Calculated properties

hexagonal ordered Hf0.5Ti0.5N (space group P-6m2) by PET-MAD-S 1.6 (machine-learned potential) → volume 10.5 Å3/atom
trigonal CrGeTe2 (space group P-3m1), (10-10) face, 14.4 Å thick by PBE → γ_surf 0.23 J m-2
TaNbN2 (space group Imm2), B substituting for N (next to 4 Nb and 2 Ta), 5% B by AM05 (remark: doubtful) → electronic DOS in a window of about ±0.4 eV centered on the Fermi energy 0.221 states/eV per atom
trigonal ordered In0.5Al0.5Sb (space group P3m1), (11-20) face, 8.9 Å thick by PET-OMat-S (machine-learned potential) → γ_surf 0.37 J m-2
monoclinic SnMgO2 (space group P21/m), (010) face, 3.5 Å thick by HSE06@PBE → theoretical minimum vertical band gap 2.824 eV
AlB2-type MnB2 by PBEsol → electronic DOS in a window of about ±0.4 eV centered on the Fermi energy 0.270 states/eV per atom, maximum spin magnetic moment on a single atom 2.178 Bohr magnetons [measured: ordered moment 2.6 μB (for Mn, 77 K)]
orthorhombic Pd2Si (space group Pnma), Au replacing Pd (Au_Pd) (4-fold site), 1/16 substitution by r2SCAN+rVV10 → electronic DOS in a window of about ±0.4 eV centered on the Fermi energy 0.169 states/eV per atom
PtSe2, Sb replacing Se (Sb_Se) in a sheet, 4.17% Sb doping by PBE → electronic DOS in a window of about ±0.4 eV centered on the Fermi energy 0.167 states/eV per atom
monoclinic YSc3Al2N6 (space group Pm) by r2SCAN → average nearest-neighbor distance around Sc (CN = 6) 2.270 Å, average nearest-neighbor distance around Al (CN = 6) 2.247 Å
monoclinic Si2GeS6 (space group C2) by PBE → conduction-band effective mass 0.63 mₑ
B1 TiC, B replacing C (B_C), 1/16 substitution by PBEsol → electronic DOS in a window of about ±0.4 eV centered on the Fermi energy 0.180 states/eV per atom
trigonal PtNiSi (space group P3m1), (11-20) face, 7.8 Å thick by PW91 (remark: doubtful: it includes the strain energy of another functional's geometry) → γ_surf 1.64 J m-2
Al4GeO8 (space group C2/m), neutral Al vacancy (4-fold site), 26-atom cell by PBEsol → mean outward relaxation of the nearest neighbours around the defect 0.155 Å, maximum host-atom displacement Δr_max 0.245 Å
monoclinic Bi3SbSe3Te3 (space group Cm) by r2SCAN+D3(BJ) → conduction-band effective mass 0.13 mₑ
monoclinic SnGe2Si5C4 (space group Pm) by PET-MAD-S 1.6 (machine-learned potential) (remark: doubtful: the cell and its end members may not have kept one structure) → energy of mixing ΔE_mix (reference states: Ge3Si5C4 and Sn3Si5C4, both in space group Pm) 13.34 meV atom⁻¹
orthorhombic KBa4Sb3O (space group Fmmm), Sr replacing Ba (Sr_Ba), 1/16 substitution by PET-OMat-S (machine-learned potential) → ΔE_sub 0.05 eV